Computed values

GaIr5Mg2B2 (space group P4/mbm, #127), r2SCAN structure by HSE06 hybrid DFT -> ballistic-limit conductance per cross-sectional area, current crossing the (001) plane 0.503 ×10¹⁵ S/m², ballistic-limit conductance per cross-sectional area, current crossing the (100) plane 0.346 ×10¹⁵ S/m², ballistic-limit conductance per cross-sectional area, current crossing the (110) plane 0.324 ×10¹⁵ S/m², ballistic-limit conductance per cross-sectional area, current crossing the (101) plane 0.494 ×10¹⁵ S/m², ballistic-limit conductance per cross-sectional area, current crossing the (111) plane 0.487 ×10¹⁵ S/m²
TlMgLi2 (space group Fm-3m, #225), r2SCAN structure by r2SCAN meta-GGA -> ballistic-limit conductance per cross-sectional area, current crossing the (001) plane 0.628 ×10¹⁵ S/m², ballistic-limit conductance per cross-sectional area, current crossing the (110) plane 0.651 ×10¹⁵ S/m², ballistic-limit conductance per cross-sectional area, current crossing the (111) plane 0.666 ×10¹⁵ S/m²